Calculated properties

With HSE06-D3(BJ)//r²SCAN+rVV10, we obtain for the reaction P (adatom) + Sb (top layer) → P (top layer) + Sb (adatom) (an adatom's exchange into the top layer) on bare GaSb(110) (in-plane supercell area 1.58 nm²) (remark: not checked against measurements) an E$_{rxn}$ of -0.18 eV.
Calculations on atomic hydrogen adsorbed as a layer on Ru(0001) (slab cell with a surface area of 1.02 nm²) with r²SCAN+rVV10//rev-vdW-DF2 yield an adsorbate formation energy averaged over the layer, 15.7 nm⁻², with the chemical potential set by H$_{2}$(g) of -0.66 eV, an adsorbate formation energy averaged over the layer, 17.7 nm⁻², with the chemical potential set by H$_{2}$(g) of -0.57 eV, an adsorbate formation energy averaged over the layer, 21.6 nm⁻², with the chemical potential set by H$_{2}$(g) of -0.44 eV and an adsorbate formation energy averaged over the layer, 23.6 nm⁻², with the chemical potential set by H$_{2}$(g) of -0.40 eV.